Calculated properties

[DFT-LDA] layered hexagonal (held flat) AlN with Zn on 12.5% of the cation sites and W on 4.17% of the cation sites, stress-free, one quasi-random Al40Zn6W2N48 cell (remark: not checked against measurements): lattice constant a = 3.296 Å, lattice constant c = 4.206 Å
[HSE06 ΔSCF on r²SCAN geometries] β-gallium sesquioxide, In-vacancy pair (In_Ga–V_Ga), charge -3, on the Ga site with 4 O at 1.84 to 1.87 Å, the Ga site with 4 O at 1.84 to 1.87 Å, the Ga site with 4 O at 1.84 to 1.87 Å and the Ga site with 6 O at 1.94 to 2.08 Å, atom: Ga with 6 O at 1.89 to 2.17 Å, part of the defect (remark: such values missed their lab check, which had only other elements): core-level Ga 2p binding-energy shift (relative to the mean over Ga's sites in the perfect crystal) = -1.44 eV
[rev-vdW-DF2//r²SCAN+rVV10] GaN(10-10), with one OH on each top Ga and one H on each top N, after replacing 2.0 OH per nm² by Cl, reaction OH(surface) + HCl(g) → Cl(surface) + H2O(g), 0.99 nm² cell (remark: not checked against measurements): mean reaction energy (from zero up to this coverage) = -0.52 eV, mean reaction energy (from 1.0 per nm² up to this coverage) = -0.50 eV
[PBEsol ΔSCF on r²SCAN geometries] monoclinic ZrO2 [P21/c], Sr on Zr's site next to interstitial H, charge -1, atom: O with 1 H at 0.98 Å, 2 Zr at 2.18 Å, 1 Sr at 2.45 Å and 1 O at 2.55 Å, 1.0 Å from the defect (remark: such values missed their lab check): core-level O 1s binding-energy shift (relative to the same site in the perfect crystal) = 1.35 eV, core-level O 1s binding-energy shift (relative to the mean over O's sites in the perfect crystal) = 1.12 eV
[harmonic transition-state theory on r²SCAN+rVV10//rev-vdW-DF2] the reaction Si3H8* → SiH3SiH2* + SiH3* on Ru/Si-terminated CsCl-type RuSi(110) precovered with 2.1 tmm per nm², 0.97 nm² cell, tmm: trimethylenemethane (remark: the same calculation in rev-vdW-DF2 missed its lab check on clean surfaces' barriers; the barrier may be far too high, as the path may not begin at the reactant's lowest pose; the layer rearranges into a higher form than its reference, and a lower one may exist): log10 of the reaction probability per collision from the gas (300 °C, if the layer doesn't block it) = 0.0
[PBE0-D3(BJ)/SMD//B3LYP-D4] the aqueous oxidation of the Si-Si bond of SiH3-SiH3 (a cluster model of silicon) by HO2⁻, 6 further explicit waters, etchant at 1 mol/L, multistep oxidation (remark: this method missed its lab check): Gibbs energy of the reactant complex relative to the separated reactants (25 °C) = 20.6 kJ/mol, Gibbs energy of the first transition state relative to the separated reactants (Si-O forms, 25 °C) = 41.0 kJ/mol, Gibbs energy of the intermediate relative to the separated reactants (with the bond whole, 25 °C) = 31.7 kJ/mol, Gibbs energy of the second transition state relative to the separated reactants (Si-O forms, Si-Si breaks and O-O breaks, 25 °C) = 57.4 kJ/mol, Gibbs energy of the product complex relative to the separated reactants (25 °C) = -476.1 kJ/mol
[GGA-PBEsol] wurtzite-type GaN with magnesium substituted on 8.33% and silicon on 8.33% of the cation sites, (0001)-oriented film at +2% biaxial strain, single Ga40Mg4Si4N48 special quasirandom structure, monodomain (remark: not checked against measurements): elastic constant C11 = 297 GPa, elastic constant C12 = 96 GPa, elastic constant C13 = 86 GPa, elastic constant C33 = 320 GPa, elastic constant C44 = 92 GPa
[r²SCAN+rVV10] single chlorine atom on the (100) face of aluminum: distance to the nearest Al atom (at the easiest hop's saddle) = 2.21 Å, height above the clean surface's outermost atom (at the easiest hop's saddle) = 2.05 Å, magnitude of its Hirshfeld spin moment (at the easiest hop's saddle) = 0.00 μB
[rev-vdW-DF2] reaction Ru(dmbd)(CO)3* → Ru(dmbd)(CO)2* + CO* on Al-terminated RuAl(100) precovered with 1.9 CH3CH(CH2)CH3 per nm², 1.61 nm² cell, dmbd: 2,3-dimethylbutadiene (remark: the saddle has no imaginary mode on a rigid slab): Ru-C distance in the transition state (breaking bond) = 2.66 Å, net Bader charge on the adsorbate in the transition state = -2.57 e, zero-point correction to the forward barrier = -0.05 eV
[HSE06 at r²SCAN's lattice] HfO2 (hafnium(IV) oxide) [Pca2_1], Si-vacancy pair (Si_Hf–V_Hf), charge -4, C1 symmetry, local vibrational mode: the 2nd highest of 3, mainly a stretch of O-Si (remark: its lab check passed, but had no case like this): harmonic wavenumber = 879 cm-1
[GGA-PBEsol] hydroxylated hexagonal La2O3(0001), with 10.0 OH per nm², band of the symmetric La-O stretch of OH bonded to Hf and two La (mixed with the skeletal bend at Hf bonded to three Cl and three O; one mode per cell) at the reacting site before the step O-HfCl3* + H2O → O-HfCl2(OH)* + HCl (earlier: HfCl4 binds at O-H and loses Cl as HCl), 1.2 nm² cell (remark: not checked against measurements; one of several forms of this termination; less sure, as it couples to atoms that were held): infrared intensity (per cell, field normal to the surface) = 8.6 km/mol
[harmonic transition-state theory on RPBE//rev-vdW-DF2] HCOOH* → COOH* + H* on Mo(321) precovered with 10.8 F/nm², surface cell area 1.11 nm² (remark: the reactant is unbound in this method, so this means little): log10 of the forward rate constant in s⁻¹ (200 °C) = 3.6, log10 of the forward rate constant in s⁻¹ (300 °C) = 5.1, log10 of the forward rate constant in s⁻¹ (400 °C) = 6.1